{"compound": "Ag2Te3", "space_group": "Fdd2, #43", "method": "HSE06", "remark": "doubtful: it includes the strain energy of another functional's geometry", "ΔH_f [eV per atom]": 0.0}
{"compound": "HgTe", "space_group": "P4_2/mnm, #136", "method": "PET-OMat-S (machine-learned potential)", "ΔH_f [eV per atom]": -0.1, "measured": "HgTe (cubic, F-43m): formation enthalpy = -32.2 kJ/mol (298 K)"}
{"compound": "Cu3SbTe4", "space_group": "I-42m", "method": "HSE06", "remark": "doubtful: it includes the strain energy of another functional's geometry", "ΔH_f [eV per atom]": -0.2}
{"compound": "MgCdCu4P4", "space_group": "C2/m, #12", "method": "MACE-MPA-0 (machine-learned potential)", "ΔH_f [eV per atom]": -0.1}
{"compound": "Co2InGe", "space_group": "Fm-3m", "method": "WC", "ΔH_f [eV per atom]": 0.0}
{"compound": "AgZnAlSe3", "space_group": "Cm, #8", "system": "Cm ordered phase, 57% dissimilar pairs", "method": "PET-OMAD-S (machine-learned potential)", "ΔH_f [eV per atom]": -0.6}
{"compound": "SbICl6", "space_group": "P-421m", "method": "r²SCAN+rVV10", "remark": "doubtful: it includes the strain energy of another functional's geometry", "ΔH_f [eV per atom]": -0.7}
{"compound": "Cd7S2Se2Te3", "space_group": "C2/m", "method": "r²SCAN", "ΔH_f [eV per atom]": -0.5}
{"compound": "Ni2AuIn4", "space_group": "R-3m, #166", "method": "SevenNet-0 (machine-learned potential)", "ΔH_f [eV per atom]": -0.2}
{"compound": "Ti6CoAg", "space_group": "I4/mmm, #139", "method": "r²SCAN", "ΔH_f [eV per atom]": 0.0}
{"compound": "La2Ir3CuTl4", "space_group": "P-4m2, #115", "method": "r²SCAN", "ΔH_f [eV per atom]": -0.1}
{"compound": "Sr2HfZrP4", "space_group": "Imma, #74", "method": "r²SCAN", "ΔH_f [eV per atom]": -1.2}
{"compound": "Cr4AgZnTe8", "space_group": "F-43m, #216", "method": "HSE06", "ΔH_f [eV per atom]": -0.5}
{"compound": "Mn4N", "space_group": "Pm-3m, #221", "method": "MS-PBEl", "remark": "doubtful", "ΔH_f [eV per atom]": 0.0, "measured": "formation enthalpy = -30.3 kcal/mol (ε, 298.15 K, combustion calorimetry)"}
{"compound": "VRu2TiN4", "space_group": "P3m1, #156", "method": "PET-OMat-S (machine-learned potential)", "ΔH_f [eV per atom]": -0.4}
{"compound": "LuNdO2", "space_group": "R-3m, #166", "method": "GGA-PBEsol", "ΔH_f [eV per atom]": -3.0}
{"compound": "Ca2Rh3Zn", "space_group": "R-3m", "method": "SCAN", "remark": "doubtful: it includes the strain energy of another functional's geometry", "ΔH_f [eV per atom]": -0.5}
{"compound": "Nb3NiO8", "space_group": "Cm, #8", "method": "r²SCAN", "ΔH_f [eV per atom]": -2.6}
{"compound": "V2MoC2", "space_group": "Cmc2_1, #36", "method": "TPSS", "remark": "doubtful: it includes the strain energy of another functional's geometry", "ΔH_f [eV per atom]": -0.5}
{"compound": "HgCd4S5", "space_group": "I-4, #82", "method": "rSCAN", "remark": "doubtful: it includes the strain energy of another functional's geometry", "ΔH_f [eV per atom]": -0.7}
{"compound": "Ni2Te", "space_group": "Cmcm, #63", "method": "optB86b-vdW", "remark": "doubtful: it includes the strain energy of another functional's geometry", "ΔH_f [eV per atom]": -0.1}
{"compound": "Ge5STe4", "space_group": "R-3m, #166", "method": "r²SCAN", "ΔH_f [eV per atom]": 0.0}
{"compound": "Pb3Sc4O9", "space_group": "R3, #146", "method": "vdW-DF-C09", "remark": "doubtful: it includes the strain energy of another functional's geometry", "ΔH_f [eV per atom]": -2.8}
{"compound": "SnPbAs2", "space_group": "R3m, #160", "method": "rVV10", "ΔH_f [eV per atom]": 0.1}